Calculated properties

r2SCAN molecular dynamics gives the recoil ejection of Cl from the surface of initially clean asymmetric-dimer Si(100)-p(2×2) with Cl added to a coverage of 5.1 × 10¹⁴ atoms/cm² (PKA: outermost Cl with 1 Cl–Si bond to the surface, E_PKA = 5.105 eV, direction: outward normal, cell: 1.18 nm², temperature: 0 K, one trajectory) a chlorine height increase Δh at 10.13 fs of 0.51 Å, a chlorine height increase Δh at 22.49 fs of 1.04 Å, a chlorine height increase Δh at 37.92 fs of 1.57 Å, a chlorine height increase Δh at 58.24 fs of 2.08 Å, a chlorine height increase Δh at 82.09 fs of 2.54 Å and a chlorine height increase Δh at 113.89 fs of 3.04 Å.